First-principles data

Calculations on the reaction Ga(CH3)3(g) → Ga(CH3)2* + CH3* (dissociative adsorption; Ga(CH3)2 goes to the N rest atom and CH3 to the Ga adatom) at an adatom and the nearest rest atom (bare Ga and bare N) on clean GaN(000-1)-2×2 with Ga adatoms (1.05 nm² cell) with RPBE//r2SCAN+rVV10 (remark: not checked against measurements) yield a binding energy before reaction (negative if bound) of -0.57 eV and a reaction energy relative to the separated reactants of -2.13 eV.

Calculations on MoOI2 adsorbed on Mo(110) precovered with 8.0 O per nm² (1.12 nm² cell) with optB88-vdW//rev-vdW-DF2 (remark: the same calculation in rev-vdW-DF2 missed its lab check on clean surfaces; the layer rearranges into a higher form than its reference, and a lower one may exist; an adsorbed state may be short-lived) yield a change in adsorption energy relative to the clean surface (positive = weaker binding) of 1.80 eV.

Calculations on bis(ethylcyclopentadienyl)ruthenium adsorbed on a full inhibitor layer of pyrrole (bound by pyrrole → C4H4N* + ½ H2; 3.9 per nm²), less one molecule per cell, on clean TiN(100) (1.78 nm² periodic slab, gas held at 10 Pa) with transition-state theory on optB88-vdW//r2SCAN+rVV10 (remark: not checked against measurements; the adsorbed precursor has a lower state, perhaps behind a barrier; the inhibitors move aside, over an unknown barrier; with estimated vibrations) yield a log10 of the equilibrium fractional coverage of the molecular (non-dissociated) precursor state at 250 °C, ignoring its reactions of -2.4.

With r2SCAN-D4//ωB97X-D3(BJ), we obtain for the polar dissociation of an isolated AsH2(NCO) molecule to AsH(NCO)⁺ and H⁻ by electron impact (remark: not checked against measurements) a thermodynamic threshold (T = 0 K) of 10.81 eV.

With transition-state theory on ωB97M-V//r2SCAN+rVV10, we obtain for the reaction OH* + Si(nBu)(OH)3 → C4H11O3Si* + H2O (Si(nBu)(OH)3 = butyltrihydroxysilane) on a-SiO2 (4.1 OH/nm²) (1.45 nm² periodic slab, gas held at 10 Pa) (remark: r2SCAN+rVV10 missed its lab check on sticking probabilities; one patch of a glass that a learned potential made; the adsorbed and transition states count from slightly different forms of the surface; the reference surface relaxed to a lower form; the slab has a lower form; with estimated vibrations) an Arrhenius activation energy of the surface reaction starting from the adsorbed state at 250 °C of 1.38 eV and a log10 of the first-order rate constant for reaction of the adsorbed species, in s⁻¹, at 250 °C of 0.1.

Calculations on the etch reaction Cu(s) + 2 H(Me2amd)(g) → Cu(Me2amd)2(g) + H2(g) (Me2amd = N,N'-dimethylacetamidinate) of Cu bulk (space group Fm-3m) with rev-vdW-DF2//r2SCAN+rVV10 (remark: only r2SCAN+rVV10 has a lab check's verdict) yield a ΔE_overall per atom removed of 2.14 eV.

With optB88-vdW//rev-vdW-DF2, we obtain for the surface reaction Co(CH2CHCH)(CO)3_ads → Co(CO)3_ads + CH2CHCH_ads over Co(0001) (remark: the same calculation in rev-vdW-DF2 missed its lab check; the saddle is mainly another motion than the bond's breaking) an energy barrier for the surface reaction from the adsorbed initial state of 0.22 eV.

With HISS, we obtain for La-site Y (YLa) in hexagonal La2O3 (space group P-3m1) (total magnetic moment 0 μB for q = 0 and 1 μB for q = -1) a generalized coordinate change ΔQ, charge states 0/-1 of 3.31 amu^½ Å and a maximum atomic displacement between charge states 0 and -1 of 0.18 angstrom.

With HSE, we obtain for Ba on Al's site in alpha-Al2O3 (space group R-3c) (remark: a lower state may be missing; a further charge may be stable; not checked against measurements) a highest stable charge state of 2 e and a lowest charge state that is stable of -1 e.

With r²SCAN, we obtain for a near-interface Si dangling bond with three C neighbours in SiO2 on the polar 4H-SiC surfaces (0.8 Å into the 4H-SiC from interface 1, the Si face, (0001), of 4H-SiC against SiO2, total charge 0, reaction: Si-Cl + H2O → Si-OH + HCl) (remark: one path at one site in one model; an end point may not be fully relaxed; not checked against measurements) an activation energy of the forward reaction of 1.52 eV.

Calculations on polar orthorhombic (space group No. 29) ZrO2 co-substituted with Y (6.25% of cation sites) and Si (3.12% of cation sites) plus compensating O-site vacancies (1.56% of O sites) (zero stress, one Zr29Y2SiO63 SQS supercell, coherent switching, oxygen moving across the cation planes, Pbcm pathway) with DFT-LDA (remark: the same calculation in r2SCAN+rVV10 missed its lab check; real films switch at far lower fields) yield an intrinsic switching field from the maximum slope of the energy path, forward of 18.2 MV/cm and an intrinsic coercive field from the maximum slope of the switching path, backward of 17.8 MV/cm.

With DD-PBE0 on HSE06 geometries, we obtain for C in an interstitial position neighboring B on a lattice site (C(i)–B(Si)) in Si-I (charge 0, spin 1/2, about C2v symmetry, nucleus: Si with 1 C at 1.87 Å and 3 Si at 2.34 to 2.44 Å, 1.87 Å from the atom with the most spin, mean of 2 alike) (remark: the isotropic part lacks core polarization) a ²⁹Si Fermi contact term of 22.8 MHz and a ²⁹Si dipolar hyperfine coupling T (A∥ = a_iso + 2T) of 0.45 MHz.